crystal, case, functional, remark, silicon doping energy ΔE for film + SiO2 (α-cristobalite) → doped film + ZrO2 (monoclinic) [eV per Si]
"freestanding ZrO2 membrane with (-111) faces and 6 cation layers, derived from the monoclinic P21/c polymorph", "with 2 H2O taken up on each face, doped with 1 Si for Zr per 44 Å² cell, dopants in the second cation layer", one-shot HSE06 on r2SCAN+rVV10 orbitals and geometries, not checked against measurements, 1.709